First-principles data

Zn₁₄.₅Ge₁₀.₉W₇.₃In₃.₆O₆₃.₆ glass; r2SCAN with HSE06's shift (remark: a learned potential made the glass); calculated Tauc gap 4.05 eV; refractive index at 633 nm 1.897